Computed values

- BaZn2Si2 (I4/mmm), (100) surface, 8.9 Å film: DFT (LDA) work function 3.4 eV
- NiBiSe(001) slab (P213), 12.3 Å slab: DFT (LDA) work function 4.6 eV
- NiSi (Pmmn), (100) surface, 4.4 Å film: DFT (r2SCAN) (remark: doubtful) work function 4.7 eV; vs experiment: NiSi (Pnma): work function 4.84 eV
- RuCoAl(001) slab (Cmcm), 8.5 Å slab: DFT (PBEsol) work function 4.8 eV
- Ta4VMo, (110)-oriented film, thickness ≈ 9 Å, Nb substituted for the outermost V: TM work function 4.8 eV
- ordered Mg0.5Zn0.5Ag(110) slab (Fm-3m), 4.5 Å slab: DFT (PBEsol) (remark: doubtful) work function 4.0 eV
- Rb2TcBr2I4 (C2/m), (001) surface, 12.6 Å film: DFT (r2SCAN) work function 5.4 eV
- Ca3Mg2Al (P4/mmm), (110) surface, 10.8 Å film: DFT (PBEsol) work function 3.1 eV
- SnSeTe(010) slab (Pnma), 4.0 Å slab: MS-B86bl work function 5.1 eV
- TiV2N (P4/nmm), (100) surface, 9.0 Å film: r²SCAN-L work function 3.5 eV
- CaPd2GeSi(100) slab (I4mm), 4.2 Å slab: DFT (PBEsol) work function 4.0 eV
- HfCoGe2(100) slab (P4/nmm), 11.3 Å slab: DFT (r2SCAN) work function 4.4 eV
- Sc5AsSe5 (C2/m), (100) surface, 17.1 Å film: DFT (PBEsol) work function 3.7 eV
- MgScNiCu(110) slab (F-43m), 6.6 Å slab: DFT (LDA) work function 3.5 eV
- Ti2Nb, (001)-oriented film, ca. 13 Å thick: hybrid DFT (HSE06) work function 3.4 eV
- AuAg2In(100) slab (I-4m2), 6.3 Å slab: WC work function 4.3 eV
- MoCo3Al2 (P4/mmm), (101) surface, 7.9 Å film: DFT (LDA) work function 4.4 eV
- ZrRuPdGa(100) slab (I-4m2), 8.4 Å slab: DFT (r2SCAN) work function 4.0 eV
- Sr2Pt2Al3(001) slab (C2/m), 19.4 Å slab: DFT (LDA) work function 3.1 eV
- IrPt3(100) slab (P4/nmm), 4.1 Å slab: DFT (PBEsol) work function 5.3 eV
- NbRhNi2 (Pmmn), (001) surface, 13.8 Å film: DFT (r2SCAN) work function 4.6 eV
- TaPt5 (Cmmm), (010) surface, 5.9 Å film: hybrid DFT (HSE06) (remark: doubtful) work function 4.8 eV
- LaPd2Ga (P63/mmc), (10-10) surface, 11.4 Å film: DFT (r2SCAN) work function 3.3 eV
- YSc2Pd4Zn(11-20) slab (R-3m), 11.4 Å slab: r²SCAN+SOC work function 3.6 eV
- tin (Sn) (P63/mmc), (0001) surface plane, 22.7 Å layer with hydrogen surface passivation: DFT (r2SCAN) work function 4.5 eV
- CoNi3Cu2 (P4mm), (110) surface, 3.5 Å film: LDA+SOC work function 5.2 eV
- Ir6Al2B (Fm-3m), (111) surface, 18.1 Å film: vdW-DF-cx work function 5.1 eV
- PdGa3, (100)-oriented film, thickness ≈ 8 Å, Cd substituted for the outermost Ga: DFT (r2SCAN) work function 4.3 eV
- Ti6Ta2Mo(11-20) slab (P-3), 3.9 Å slab: r²SCAN+SOC work function 4.0 eV
- VSn2 (I4/mcm), (101) surface, 10.3 Å film: HSE12s work function 4.1 eV
- Y5Bi4Se(110) slab (I4/m), 13.7 Å slab: hybrid DFT (HSE06) work function 3.6 eV
- Ni3Sn2 (R-3m), (10-11) surface, 17.6 Å film: DFT (PBEsol) work function 4.5 eV